Simulation summary

gaseous SF5Cl, name: chloropentafluorosulfur by binary-encounter-Bethe (BEB) theory on Hartree-Fock orbitals with an ωB97M-V threshold (remark: not checked against measurements) → total EI cross section (200 eV) 8.65 Å², total EI cross section (500 eV) 5.69 Å², total EI cross section (1000 eV) 3.62 Å²
P21/c-Hf0.5Zr0.5O2, -1% biaxial strain relative to the polar phase's (101) plane, lowest-energy orientation for this phase, one Hf16Zr16O64 SQS cell by DFT-PBEsol (remark: not checked against measurements; the monoclinic phase is strongly distorted) → minimum pseudocubic lattice parameter 4.984 angstrom, intermediate edge length of the pseudocubic cell 5.172 angstrom, maximum pseudocubic lattice parameter 5.481 angstrom
an O vacancy near the interface of amorphous HfO2 on amorphous In3GaZn2O8, 6.3 Å into the amorphous In3GaZn2O8 from interface 2, total charge +1, reaction: H in the O vacancy → the vacancy + H on a nearby anion by DFT-HSE06 (remark: one path at one site in one model; may include a change elsewhere in the stack; the products have a lower arrangement; not checked against measurements) → reverse reaction barrier 1.31 eV, total-energy change from initial to final state 0.10 eV
Al-doped polar orthorhombic Hf0.5Zr0.5O2 (Pca2₁) with Al on 12.5% of cation sites and charge-compensating vacancies on 3.12% of O sites, (001) thin film under 0% epitaxial strain, equal biaxial, one Hf14Zr14Al4O62 SQS supercell, single-domain, Cartesian 1 along the longest lattice vector of the polar cell, 3 along +P with fluorite as the zero of polarization by DFT-PBEsol (remark: not checked against measurements; the polar phase is strongly distorted; a more distorted form of the stress-free polar phase is lower; linear only in small strains) → d33,eff of a clamped film along the film normal -34.49 pm/V